Computed values

FeRuCoNi in Fmmm; HSE06; calculated band gap: 0.00 eV